First-principles data

Task: estimate the LDA (VWN) result for monoclinic ordered Sn₀.₅Ge₀.₅S₀.₂₅Se₀.₇₅ (No. 6) (+5.4% shear strain between [010] and [001]).
Answer: theoretical smallest direct gap 0.853 eV

Task: estimate the GLLB-SC result for triclinic AgBr₈In₂Rb (No. 2) (at 1 GPa).
Answer: theoretical smallest direct gap 2.216 eV

Q: What does HSE06@PBE give for Ge3Si3N8 (Imm2) (-4.5% uniaxial strain along [100])?
A: The theoretical smallest direct gap is 3.580 eV.

Task: estimate the GW (G₀W₀@PBE) result for rhombohedral GaLaO₃ (No. 167).
Answer: theoretical smallest direct gap 4.963 eV
As measured, GaLaO3 (orthorhombic perovskite, Pnma) has a band gap of 4.4 eV.